amorphous Ga2O3 (a-Ga2O3), Ga atom (with a share of the trapped electrons; neighbours O at 1.87, 1.89 and 1.89 Å; nearest metal Ga at 2.41 Å; 3.21 Å from the defect) at interstitial H (charge -1; as a hydroxyl; nearest metals Ga at 2.4 Å, Ga at 2.6 Å, Ga at 2.6 Å, Ga at 2.7 Å and Ga at 2.8 Å) by r2SCAN (remark: such values missed their lab check; a learned potential made the glass; metals trap two of the electrons; includes a lasting rearrangement of the glass) → ⁷¹Ga quadrupolar coupling constant C_Q -22.4 MHz, electric-field-gradient (EFG) asymmetry η 0.55
amorphous In-Ga-O with In:Ga = 1:2, Ga atom (bonded to 4 O at 1.81 to 1.91 Å), quenched sample no. 5, free of defects by HSE06 on r2SCAN geometries (remark: such values missed their lab check; a learned potential made the glass) → ⁷¹Ga quadrupolar coupling constant C_Q 24.4 MHz
amorphous Ga-Zn-O with Ga:Zn = 5:1, Ga atom (bonded to 4 O at 1.80 to 1.89 Å) (the 2nd highest in coupling of 3 such), quenched sample no. 7, free of defects by r2SCAN (remark: such values missed their lab check; a learned potential made the glass) → ⁷¹Ga quadrupolar coupling constant C_Q 21.4 MHz, electric-field-gradient (EFG) asymmetry η 0.27
amorphous indium gallium zinc oxide with an atomic ratio of In:Ga:Zn = 2:3:1, Ga atom (bonded to 5 O at 1.81 to 2.02 Å), quenched sample no. 3, free of defects by r2SCAN (remark: such values missed their lab check; a learned potential made the glass) → ⁷¹Ga quadrupolar coupling constant C_Q -12.1 MHz, electric-field-gradient (EFG) asymmetry η 0.62
amorphous Ga-Zn-O with Ga:Zn = 2:1, Ga atom (bonded to 4 O; 3.47 Å from the defect) at an O vacancy holding one H (charge +1; as H on metal; the missing O was bonded to 3 Ga; nearest metals Ga at 1.6 Å, Ga at 2.2 Å, Ga at 2.7 Å, Zn at 3.2 Å and Ga at 3.5 Å) by LAK on r2SCAN geometries (remark: such values missed their lab check; a learned potential made the glass) → ⁷¹Ga quadrupolar coupling constant C_Q 29.7 MHz
amorphous indium gallium zinc oxide with an atomic ratio of In:Ga:Zn = 1:4:1, Ga atom (bonded to 4 O at 1.81 to 1.99 Å), quenched sample no. 4, free of defects by HSE06 on r2SCAN geometries (remark: such values missed their lab check; a learned potential made the glass) → ⁷¹Ga quadrupolar coupling constant C_Q 31.2 MHz
amorphous In-Ga-O with In:Ga = 1:5, Ga atom (bonded to 5 O at 1.88 to 2.00 Å) (the lower in coupling of 2 such), quenched sample no. 5, free of defects by HSE06 on r2SCAN geometries (remark: such values missed their lab check; a learned potential made the glass) → ⁷¹Ga quadrupolar coupling constant C_Q 10.2 MHz
amorphous In-Ga-Zn oxide (In:Ga:Zn = 3:2:1), Ga atom (bonded to 4 O; 3.63 Å from the defect) at an O vacancy (charge 0; the missing O was bonded to 3 In and 1 Zn; nearest metals In at 1.9 Å, Zn at 1.9 Å, In at 2.1 Å, In at 3.2 Å and Zn at 3.5 Å) by r2SCAN (remark: such values missed their lab check; a learned potential made the glass; it may ionize in a larger cell; the sign means little, as η is near 1) → ⁷¹Ga quadrupolar coupling constant C_Q 10.8 MHz, electric-field-gradient (EFG) asymmetry η 0.92
amorphous Ga-Zn oxide (Ga:Zn = 1:1), Ga atom (neighbours O at 1.81, 1.83 and 1.94 Å; H at 1.61 Å; nearest metal Ga at 3.05 Å; 1.61 Å from the defect) at an O vacancy holding two H (charge 0; as two H on metals; the missing O was bonded to 1 Ga and 2 Zn; nearest metals Ga at 1.8 Å, Zn at 2.0 Å, Zn at 2.1 Å, Zn at 2.8 Å and Zn at 3.7 Å) by HSE06 on r2SCAN geometries (remark: such values missed their lab check; a learned potential made the glass) → ⁷¹Ga quadrupolar coupling constant C_Q 17.8 MHz, electric-field-gradient (EFG) asymmetry η 0.17